(1 0 1) Ruddlesden–Popper Sr3Ti2O7 surface, terminated by a half-occupied layer of Sr, with O, Sr and O beneath by r2SCAN -> height of occupied surface states above the valence-band maximum (VBM) 0.17 eV, isotropic surface stress f (tensile positive) 1.2 N/m
cerium yttrium sulfide CeY3S6 (P2_1/m), (0 0 1)-oriented surface, S-terminated, with YS beneath by r2SCAN -> height of occupied surface states above the valence-band maximum (VBM) 0.13 eV, isotropic surface stress f (tensile positive) 0.6 N/m
(1 1 0) Cd(NH3)2B6O10N2H6 surface (Fdd2), terminated by H (out of NH4B2O2), with a half-occupied layer of O, B, NH3B2O2 (out of NH4B2O2) and H2O2 beneath by r2SCAN+rVV10 -> height of occupied surface states above the valence-band maximum (VBM) 1.23 eV, isotropic surface stress f (tensile positive) 0.3 N/m
indium chromium fluoride InCrF6 (R-3), (01-12)-oriented surface, F-terminated, with 2 F beneath by r2SCAN+U -> height of occupied surface states above the valence-band maximum (VBM) 0.82 eV, onset of empty surface states below the bulk CB edge 0.14 eV, isotropic surface stress f (tensile positive) 0.4 N/m
calcium nickel tungsten oxide Ca2NiWO6 (P2_1/c), (1 0 -1)-oriented surface, O-terminated, with O beneath by r2SCAN+U -> height of occupied surface states above the valence-band maximum (VBM) 0.38 eV, onset of empty surface states below the bulk CB edge 0.47 eV, isotropic surface stress f (tensile positive) 0.1 N/m
gadolinium titanium oxide Gd2Ti2O7 (C2/m), (0 1 0)-oriented surface, Gd-terminated, with 2 O beneath by r2SCAN -> height of occupied surface states above the valence-band maximum (VBM) 0.27 eV, isotropic surface stress f (tensile positive) -0.1 N/m
Zn2MoO4(TeO3) (P21), (101) surface, ending in O over OTe, MoO, 2 O, ZnO2 and Zn by r2SCAN -> height of occupied surface states above the valence-band maximum (VBM) 0.27 eV, isotropic surface stress f (tensile positive) 0.2 N/m
orthorhombic LaScO3 (Pnma), (010) surface, ending in half a plane of LaO over O by r2SCAN -> height of occupied surface states above the valence-band maximum (VBM) 0.23 eV, onset of empty surface states below the bulk CB edge 0.85 eV, isotropic surface stress f (tensile positive) 0.1 N/m
(1 0 -1) Cs2CrH4F10 surface (P2_1/c), F-terminated, with F and H beneath by r2SCAN+U -> height of occupied surface states above the valence-band maximum (VBM) 0.33 eV, isotropic surface stress f (tensile positive) 0.1 N/m
(2 1 0) ordered In0.25Al0.75As surface (P-43m), terminated by a half-occupied layer of InAl, with As beneath by r2SCAN -> height of occupied surface states above the valence-band maximum (VBM) 0.18 eV, onset of empty surface states below the bulk CB edge 0.55 eV, isotropic surface stress f (tensile positive) 1.6 N/m
strontium cobalt niobium oxide Sr2CoNbO6 (Fm-3m), (3 1 1)-oriented surface, terminated by a half-occupied layer of Nb, with SrO3 beneath by r2SCAN+U -> height of occupied surface states above the valence-band maximum (VBM) 1.01 eV, onset of empty surface states below the bulk CB edge 0.87 eV, isotropic surface stress f (tensile positive) 0.4 N/m
(1 0 0) tetragonal Y2Ge2O7 surface, terminated by O (out of YGeO2), with a half-occupied layer of O, a half-occupied layer of O, YGeO (out of YGeO2) and Y beneath by r2SCAN -> height of occupied surface states above the valence-band maximum (VBM) 1.25 eV, isotropic surface stress f (tensile positive) 2.5 N/m